## Hf3PtSi4 (space group Pm)
PBEsol results
density of states within about 0.2 eV of the Fermi energy: 0.347 states/eV per atom

## TiNbO4 (space group P-4m2)
SCAN results
density of states within about 0.2 eV of the Fermi energy: 0.588 states/eV per atom
spin polarisation in the vicinity of the Fermi level: 98.09 %
largest local spin magnetic moment μ_spin: 0.517 Bohr magnetons

## CuO (space group P42/mmc)
PBEsol results
density of states within about 0.2 eV of the Fermi energy: 0.544 states/eV per atom
⟨v_F⟩: 3.029 10⁵ m/s

## Ge2Pb3C3Sn2 (space group R3m)
LDA results
density of states within about 0.2 eV of the Fermi energy: 0.214 states/eV per atom